Computed values

* ordered Cd0.375Hg0.125Zn0.5Se (space group R3m), at 6 GPa: r²SCAN a 4.032 Å, unit-cell parameter c 80.66 Å, density 6.279 g/cm³, average nearest-neighbor distance 2.446 Å, shortest Cd nearest-neighbour distance 2.554 Å, distance from Cd to its farthest first-shell neighbor 2.569 Å
* CrMn2Ni (space group Fm-3m): PET-OMat-S (machine-learned potential) lowest Γ-point phonon frequency excluding acoustic modes (imaginary reported as negative) 201.9 cm-1
* ordered Sc2Se1.5Te1.5 (space group R-3m), +1.5% biaxial strain in the (0001) plane: r2SCAN+D3(BJ) volume 27.4 A^3/atom
* CoPd3Ni (space group Cm), on the lattice of Pd3RhNi: PBEsol+DMFT calculated bandgap energy 0.00 eV